First-principles data

| formula | method | Mo-H distance (new bond in the first product) [Å] | Mo-H Mayer bond order (new bond in the first product) | Hirshfeld charge on the Mo in the first product [e] | Si-Cl distance (new bond in the second product) [Å] | Si-Cl Mayer bond order (new bond in the second product) | Hirshfeld charge on the Si in the second product [e] |
|---|---|---|---|---|---|---|---|
| ligand-exchange pathway from MoHCl₃ + SiH₄ to MoH₂Cl₂ + SiH₃Cl in the gas phase | ωB97X-D3(BJ) | 1.67 | 0.98 | 0.56 | 2.05 | 1.13 | 0.34 |